{"formula": "chalcopyrite ZnGeP2", "case": "biaxially strained by +1% in the (110) plane", "experiment": "unstrained ZnGeP2 (chalcopyrite, I-42d): static permittivity = 11.48", "xc": "r2SCAN", "static relative permittivity": 12.4}
{"formula": "Ba2TeH2", "sg": "I4/mmm", "xc": "PBEsol", "static relative permittivity": 13.1}
{"formula": "Zn2CaPCl3", "sg": "Pm, no. 6", "xc": "PBEsol", "static relative permittivity": 9.5}
{"formula": "NbSc2NaO6", "sg": "R3, no. 146", "xc": "PBEsol", "static relative permittivity": 18.8}
{"formula": "YKS2", "sg": "R-3m, no. 166", "case": "biaxially strained by -1% in the (11-20) plane", "xc": "PBEsol", "static relative permittivity": 11.7}
{"formula": "KSr2O6I", "sg": "R-3", "case": "+1.5% biaxial strain in the (11-20) plane, other dimensions held", "xc": "PBEsol", "static relative permittivity": 10.3}
{"formula": "YLaK2Te4", "sg": "P2/m, no. 10", "xc": "PBEsol", "static relative permittivity": 13.3}
{"formula": "scheelite-type HfSiO4", "sg": "I41/a, no. 88", "case": "biaxially strained by -1.2% in the (110) plane", "experiment": "unstrained HfSiO4 (amorphous): static permittivity = 11", "xc": "PBEsol", "static relative permittivity": 14.7}